Simulation summary

Calculations on the reaction CH3(g) + H* → CH4(g) (abstraction by a radical) at a surface N atom on H-covered GaN(000$\bar{1}$) surface (θ_H = 0.75 ML, cell area 1.05 nm²) with r2SCAN+rVV10 yield a d(C–H) at the TS (bond formed) of 1.31 angstrom, a TS bond length of the N–H bond that is cleaved of 1.28 angstrom and a lower bound on the imaginary frequency of the transition state of 1482 1/cm.